First-principles data

Task: estimate the AM05 result for spinel LiTi₂O₄.
Answer: m_spin(Ti) 0.00 μ_B